According to r²SCAN, monoclinic Al6AsSb5(100) surface (space group No. 5) (slab thickness = 12.9 Å) has an electron affinity χ of 4.2 eV.
According to HSE06@PBE, the (100) surface of tetragonal YOCl (space group P4/nmm) (7.7 Å film) has a calculated E_gap of 6.0 eV.
At the HSE06 level, orthorhombic Cu5Sc6Mg(010) surface (space group No. 65) (slab thickness = 6.9 Å) (remark: doubtful) shows a DOS within ~0.2 eV of EF of 0.623 states/eV per atom.
At the HISS level, aluminum on the germanium site in tetragonal La4Ge2As (space group No. 122) (substitution level 1/8) shows a DOS within ~0.4 eV of EF of 0.594 states/eV per atom.
At the HISS+SOC level, rhombohedral AuBa2P(11-20) surface (space group No. 160) (slab thickness = 11.4 Å) shows a calculated lowest direct bandgap of 1.277 eV.
According to rev-vdW-DF2, Pt substituting for Ti (8-fold site) in Ti5Ge3 (space group P63/mcm) (1 in 20) has a DOS within ~0.4 eV of EF of 0.825 states/eV per atom.
At the vdW-DF-C09 level, a neutral B interstitial in Rh4Sn3Sb (space group Pm) (32-atom cell, from the pure elements) (remark: doubtful: it includes the strain energy of another functional's geometry) shows a defect formation energy of 0.5 eV.
According to PBEsol+DMFT, D019 GaFe3 has a largest local d moment surviving at long times in the paramagnet of 1.651 μB and a largest instantaneous d-shell moment m_inst of 2.282 μB.
According to PBEsol, orthorhombic In2Co(010) surface (space group No. 70) (slab thickness = 9.4 Å) has a surface energy σ of 1.1 J/m^2.
At the TASK level, the (100) surface of Cd2ZnSeTe2 (space group I-4m2) (4.4 Å film) shows a VBM depth below vacuum of 5.6 eV.
According to MS0, orthorhombic Al2MgO4 (space group No. 63) has a calculated widest band gap in the vicinity of the Fermi level of 6.131 eV and a calculated gap between the highest occupied and lowest unoccupied levels of 6.131 eV.
According to SevenNet-0 (machine-learned potential), TaW7 (space group Pm-3) has a bulk modulus of 306 GPa.
According to HSE06, a neutral gallium vacancy (next to 10 Ga and 2 Mg) in rhombohedral Ga5Mg (space group No. 155) (periodic cell with 24 atoms) has a DOS within ~0.4 eV of EF of 0.336 states/eV per atom.
According to r²SCAN, orthorhombic Sn3PbTe2Se2 (space group No. 65) has an atomic volume of 31 A^3/atom.
According to r²SCAN, the (100) surface of TiPt (space group Pnma) (10.1 Å film) has a DOS within ~0.2 eV of EF of 0.899 states/eV per atom.
According to HISS, tetragonal ZrYAs(100) surface (space group No. 139) (slab thickness = 8.1 Å) has an E_vac − EF of 3.5 eV.
According to HSE12s, the (10-10) surface of MnAl6Si2 (space group P-62m) (5.9 Å film) (remark: doubtful: it includes the strain energy of another functional's geometry) has a surface energy σ of 0.5 J/m^2.
At the PBEsol level, orthorhombic MgCa2Se3 (space group No. 71) shows an atomic volume of 24 A^3/atom.
According to WC, the (010) surface of GaNbO4 (space group Pnc2) (9.3 Å film) has an electron affinity χ of 5.3 eV.
According to PBEsol, monoclinic Sn3SiSeO7 (space group No. 5) has a heat of formation of -1.5 eV atom⁻¹.
According to r²SCAN, orthorhombic ordered V3W0.5Mo0.5 (space group No. 38) has a lattice parameter a of 4.301 angstrom, a lattice parameter b of 6.055 angstrom and a lattice parameter c of 8.502 angstrom.
At the TM level, tetragonal Al6CrTi (space group No. 123) shows a net magnetization of 0.2 Bohr magnetons per atom.
According to HSE06, Se substituting for Te (site 1 of 3) in MgTe (space group R3m) (1 in 21) has a lattice parameter a of 4.558 angstrom, a lattice parameter c of 33.39 angstrom, an average nearest-neighbor distance at the 4-coordinate dopant site of 2.622 angstrom and a relative variation of the volume per atom of -1.166 %.
At the HSE06 level, a neutral yttrium vacancy (12-fold site) in trigonal Y2Ge (space group No. 157) (periodic cell with 27 atoms) shows a DOS within ~0.4 eV of EF of 0.787 states/eV per atom.